Q: What does PET-OMat-S (machine-learned potential) give for MgCd3SSe3 in P3m1?
A: The enthalpy of formation is -0.78 eV atom⁻¹.

Q: What does SevenNet-l3i5 (machine-learned potential) give for HgGa2O2Se2 in P1, no. 1?
A: The wavenumber of the lowest-lying optical phonon at the Brillouin zone centre (negative if imaginary) is 49.34 cm^-1.

Task: estimate the r2SCAN result for BaLaTi2N5 in P4/mmm, no. 123 (uniaxial strain ε = +1.5% along [001]).
Answer: lattice parameter a 3.963 Å, unit-cell edge length c 8.262 Å, density ρ 5.656 g/cm³, average nearest-neighbor distance ⟨dNN⟩ 2.150 Å, shortest N–neighbor distance in the first coordination shell 1.918 Å and distance from N to its farthest first-shell neighbor 2.046 Å

Q: What does BLYP give for Sr2YScPd4Zn4 in C2/m, no. 12?
A: The average DOS within approximately ±0.4 eV of the Fermi level is 0.600 states/eV per atom.